Calculated properties

formula & case & functional & remark & result \\
\hline
low-density amorphous structure of InGaZnO$_{4}$ at 4.75 grams per cubic centimetre & Zn atom (bonded to 3 O at 1.87 to 1.95 Å), defect-free, melt-quenched sample 4 & LAK on r²SCAN geometries & such values missed their lab check; a learned potential made the glass & C_Q (e²qQ/h) of ⁶⁷Zn 49.3 MHz \\
amorphous In-Ga-Zn oxide (In:Ga:Zn = 2:1:3) & Zn atom (bonded to 4 O; 2.92 Å from the defect) at an O vacancy holding two H (charge +2; as one H on metal and a hydroxyl; the missing O was bonded to 1 In and 3 Zn; nearest metals Zn at 1.7 Å, Zn at 2.2 Å, Zn at 2.2 Å, In at 2.5 Å and Zn at 3.0 Å) & LAK on r²SCAN geometries & such values missed their lab check; a learned potential made the glass & C_Q (e²qQ/h) of ⁶⁷Zn -18.1 MHz \\
amorphous oxide with a metal composition of In:Ga:Zn = 1:3:6 & Zn atom (bonded to 4 O; 3.75 Å from the defect) at an O vacancy (charge +2; the missing O was bonded to 4 Zn; nearest metals Zn at 2.2 Å, Zn at 2.3 Å, Zn at 2.5 Å, Zn at 2.6 Å and Zn at 2.7 Å) & r2SCAN & such values missed their lab check; a learned potential made the glass & C_Q (e²qQ/h) of ⁶⁷Zn -17.1 MHz; η$_{Q}$ 0.05 \\
gallium zinc oxide (amorphous, 1 Ga per 2 Zn) & Zn atom (bonded to 4 O at 1.94 to 2.13 Å), defect-free, melt-quenched sample 1 & HSE06 on r²SCAN geometries & such values missed their lab check; a learned potential made the glass & C_Q (e²qQ/h) of ⁶⁷Zn 24.8 MHz \\
amorphous oxide with a metal composition of In:Ga:Zn = 4:2:3 & Zn atom (bonded to 5 O; 2.31 Å from the defect) at interstitial H (charge -1; as a hydroxyl; nearest metals Zn at 2.3 Å, Zn at 2.3 Å, Zn at 2.5 Å, In at 2.7 Å and In at 3.1 Å) & HSE06 on r²SCAN geometries & such values missed their lab check; a learned potential made the glass; it may ionize in a larger cell; metals trap two of the electrons, and in HSE06 such forms are almost never as stable as charge +1 & C_Q (e²qQ/h) of ⁶⁷Zn 10.8 MHz \\
amorphous In-Ga-Zn oxide (In:Ga:Zn = 1:1:2) & Zn atom (bonded to 4 O; 3.58 Å from the defect) at an O vacancy (charge +2; the missing O was bonded to 1 In, 1 Ga and 2 Zn; nearest metals Zn at 1.7 Å, In at 2.3 Å, Ga at 2.5 Å, Zn at 3.1 Å and Zn at 3.3 Å) & HSE06 on r²SCAN geometries & such values missed their lab check; a learned potential made the glass; includes a lasting rearrangement of the glass & C_Q (e²qQ/h) of ⁶⁷Zn 24.6 MHz \\
amorphous oxide with a metal composition of In:Ga:Zn = 2:1:2 & Zn atom (bonded to 4 O at 1.95 to 2.07 Å), defect-free, melt-quenched sample 3 & r2SCAN & such values missed their lab check; a learned potential made the glass & C_Q (e²qQ/h) of ⁶⁷Zn 26.4 MHz; η$_{Q}$ 0.34 \\
amorphous oxide with a metal composition of In:Ga:Zn = 5:1:6 & Zn atom (neighbours O at 1.97, 1.98 and 2.00 Å; H at 1.66 Å; nearest metal Zn at 2.99 Å; 1.66 Å from the defect) at interstitial H (charge -1; as H on metal; nearest metals Zn at 1.7 Å, Zn at 1.7 Å, Ga at 2.8 Å, Zn at 3.0 Å and In at 3.1 Å) & r2SCAN & such values missed their lab check; a learned potential made the glass; usually not the lowest form at this charge & C_Q (e²qQ/h) of ⁶⁷Zn 18.5 MHz; η$_{Q}$ 0.64 \\